DFT results

An isolated sheet of TiZr$_{3}$S$_{8}$ was studied in DFT (PBE), where its m$_{e}$* equals 0.50 m_e.

monoclinic ZnCd$_{3}$Se$_{4}$ (space group #4) (+1% uniaxial strain along [001]) was studied in DFT (PBEsol), where its m$_{e}$* equals 0.06 m_e.

NiPS3 (space group C2/m) was studied in r2SCAN meta-GGA (remark: doubtful), where its m$_{e}$* equals 1.78 m_e.

trigonal Cd$_{3}$Mg$_{3}$SeTe$_{5}$ (space group #156) (+1.2% biaxial strain in the (10-10) plane) was studied in r2SCAN meta-GGA, where its m$_{e}$* equals 0.17 m_e.

tetragonal PbCa$_{3}$F$_{8}$ (space group #123) was studied in r2SCAN meta-GGA, where its m$_{e}$* equals 1.29 m_e.

Ge3ZrSn2O9 (space group Cmmm) was studied in r2SCAN+rVV10, where its m$_{e}$* equals 0.67 m_e.

Within r2SCAN meta-GGA, double perovskite Ba$_{2}$MgTeO$_{6}$ (on the lattice of MgPb2TeO6) is found to have a m$_{e}$* of 0.39 m_e.

Within DFT (PBE), orthorhombic TiZr$_{2}$HfSe$_{8}$ (space group #38) is found to have a m$_{e}$* of 5.23 m_e.

niningerite (MgS) (+2.25% biaxial strain in the (111) plane) was studied in TASK, where its m$_{e}$* equals 0.39 m_e.

hexagonal diamond Si (-0.5% biaxial strain in the (10-10) plane) was studied in SCC-DFTB (tight binding), where its m$_{e}$* equals 0.11 m_e. When unstrained Si (phase not stated) is measured, the electron mass is 0.19 m_e (lowest value of the anisotropic mass).

orthorhombic Cs$_{4}$ClBr$_{3}$ (space group #65) was studied in PBE+D4, where its m$_{e}$* equals 0.33 m_e.

tetragonal perovskite TiBaO$_{3}$ (-1.5% uniaxial strain along [001]) was studied in DFT-LDA, where its m$_{e}$* equals 0.60 m_e. Experimentally, unstrained TiBaO3 (P4mm) has an electron mass of 6.5 m_e.

InTeCl (space group P63mc) was studied in PW91, where its m$_{e}$* equals 0.44 m_e.

orthorhombic TaSb$_{2}$BiO$_{10}$ (space group #38) was studied in DFT (PBE), where its m$_{e}$* equals 0.49 m_e.

An isolated sheet of ZrHfSe$_{4}$ was studied in r2SCAN meta-GGA (remark: doubtful), where its m$_{e}$* equals 0.36 m_e.

Zn2GaIn3O8 (space group R-3m) was studied in DFT (PBEsol), where its m$_{e}$* equals 0.19 m_e.

monoclinic PbSnBr$_{4}$ (space group #10) (+3.6% shear strain between [010] and [001]) was studied in rVV10, where its m$_{e}$* equals 0.37 m_e.

rhombohedral BiRbO$_{2}$ (space group #166) was studied in DFT (PBEsol), where its m$_{e}$* equals 0.33 m_e.

trigonal MoSSe (space group #156) (+1.5% biaxial strain in the (0001) plane) was studied in GFN1-xTB (tight binding) (remark: doubtful: it relaxed to a cell whose proportions differ from the given one's by over 8%), where its m$_{e}$* equals 0.80 m_e.

Within r2SCAN meta-GGA, Sc3InGa2N6 (space group C2) is found to have a m$_{e}$* of 0.56 m_e.

Pb2HfTiO6 (space group P4mm) (+0.75% biaxial strain in the (100) plane) was studied in AM05, where its m$_{e}$* equals 0.50 m_e.

PbSrSn2O6 (space group I-42m) was studied in r2SCAN+rVV10, where its m$_{e}$* equals 0.39 m_e.

Within DFT-LDA, hexagonal Li$_{8}$GeO$_{6}$ (space group #185) (+4.5% uniaxial strain along [1-100]) is found to have a m$_{e}$* of 0.63 m_e.

Within PBE+D3, orthorhombic Mg$_{2}$Cd$_{2}$S$_{3}$Se (space group #25) is found to have a m$_{e}$* of 0.19 m_e.

Within vdW-DF-cx, 2H-MoTe2 (space group P63/mmc) (+1.2% uniaxial strain along [1-100]) (remark: doubtful) is found to have a m$_{e}$* of 0.49 m_e.

Within DFT (PBEsol), monoclinic Ge$_{3}$Si$_{3}$N$_{8}$ (space group #5) (-1.6% biaxial strain in the (001) plane) is found to have a m$_{e}$* of 0.42 m_e.

monoclinic TiSnPb$_{2}$O$_{6}$ (space group #14) (+1.5% biaxial strain in the (001) plane) was studied in DFT-LDA, where its m$_{e}$* equals 0.53 m_e.

ordered YGaAl0.5In0.5N3 (space group P1, No. 1) (+1.6% isotropic strain within the (001) plane) was studied in DFT (PBE), where its m$_{e}$* equals 0.35 m_e.

monoclinic Au$_{3}$TlS$_{2}$ (space group #12) was studied in DFT (PBEsol), where its m$_{e}$* equals 0.25 m_e.

Within BLYP, orthorhombic Ga$_{2}$LiNaSe$_{4}$ (space group #20) is found to have a m$_{e}$* of 0.27 m_e.

BaPbZrHfO6 (space group I-4) was studied in DFT (PBEsol) (remark: doubtful), where its m$_{e}$* equals 0.46 m_e.

Within DFT (PBEsol), TaVO5 (space group P21/m) (-1.2% biaxial strain in the (001) plane) (remark: doubtful) is found to have a m$_{e}$* of 4.49 m_e.